With HSE, we obtain for O3 Sb1 Tl1 (P-3) a theoretical band gap of 2.79 eV. With GGA-PBE, we obtain for Au1 Cs1 Hg1 (Imm2) a density of 8.54 g/cm³, an energy above competing phases of 55 meV/atom and a cohesive energy of 1.54 eV/atom. With r2SCAN+U, we obtain for Al2 O4 V1 (Imma) a theoretical band gap of 1.62 eV. With PBEsol+DMFT at 600 K with a fixed double counting, paramagnetic, we obtain for L21 Co2ZrAl (double counting: fixed, kelvin: 600) a paramagnet's gap by DMFT of 0.0 eV, a mass enhancement by DMFT of 1.8, an electronic heat capacity coefficient γ by DMFT, per formula unit of 25.1 mJ/(mol K²), a paramagnet's largest lasting local moment along one axis by DMFT of 0.4 μB and a largest instantaneous local moment along one axis by DMFT of 1.45 μB. Calculations on Ba2 Cu1 O6 Re1 (Imm2) with r²SCAN yield a net magnetic moment of 0.00 μB per atom. Calculations on Ba2 N1 Na1 (P6_3/mmc) with r²SCAN yield a density of 3.53 g/cm³, an energy above competing phases of 8 meV/atom, a cohesive energy of 2.92 eV/atom and a states at Fermi level of 0.51 per eV per atom. Calculations on Cl1 F2 Rb1 Sn1 (Cmc2_1) with HSE yield a net magnetic moment of 0.00 μB per atom. Calculations on Bi1 Lu1 Th1 (P4/nmm) with r2SCAN+rVV10 yield a volume of 29.6 Å³ per atom. With r²SCAN, we obtain for Cd1 Lu2 (P6_3/mmc) a formation energy of -0.20 eV per atom. With r2SCAN+U, we obtain for Y2MnFeO6 (P31m) a volume of 12.5 Å³ per atom. Calculations on In1 Na1 Se2 (R-3m) with r2SCAN+rVV10 yield a density of 5.19 g/cm³, an energy above competing phases of -63 meV/atom and a cohesive energy of 3.31 eV/atom. Measurements on CoSbS (Pmn21) find a density of 6.87 g/cm³ (marcasite type, 298 K, ordered, mineral costibite, X-ray density). With GGA-PBE, we obtain for costibite CoSbS (Pmn21) a density of 6.83 g/cm³, an energy above competing phases of 12 meV/atom, a cohesive energy of 3.94 eV/atom and a states at Fermi level of 0.154 per eV per atom.